## InGa2Sb3 (Cc)
HSE06 hybrid DFT results
theoretical minimum direct energy gap: 0.65 eV

## InGa5N6 (P31m)
HSE06 hybrid DFT results
theoretical minimum direct energy gap: 2.62 eV
mass density: 6.32 g/cm^3
E_hull (compound itself excluded from the hull): 30 meV/atom

## Magnéli phase Ti7O13
r2SCAN+U results
theoretical minimum direct energy gap: 0.69 eV

## Ba3GeTe5 (Pnma)
HSE06 hybrid DFT results
theoretical minimum direct energy gap: 1.29 eV

## Zn2SnSiAs4 (I-4)
HSE06 hybrid DFT results
theoretical minimum direct energy gap: 1.37 eV

## Mg2PdO4 (Cmmm)
HSE06 hybrid DFT results
theoretical minimum direct energy gap: 3.40 eV

## BaLaCuTe3 (Pnma)
HSE06 hybrid DFT results
theoretical minimum direct energy gap: 1.21 eV
theoretical Eg (with SOC): 1.03 eV
mass density: 6.22 g/cm^3
E_hull (compound itself excluded from the hull): 9 meV/atom

## huttonite (ThSiO4)
HSE06 hybrid DFT results
theoretical minimum direct energy gap: 7.03 eV

## TlBa2NbO6 (I4/m)
HSE06 hybrid DFT results
theoretical minimum direct energy gap: 3.88 eV
mass density: 7.51 g/cm^3
E_hull (compound itself excluded from the hull): -26 meV/atom

## GaGe6As (I-42m)
HSE06 hybrid DFT results
theoretical minimum direct energy gap: 0.64 eV

## Sb12SiO20 (I23)
r2SCANh results
theoretical minimum direct energy gap: 3.77 eV
theoretical Eg (with SOC): 3.35 eV
mass density: 6.17 g/cm^3
E_hull (compound itself excluded from the hull): 84 meV/atom

## Ca4Ta2O9 (P-3c1)
HSE06 hybrid DFT results
theoretical minimum direct energy gap: 6.28 eV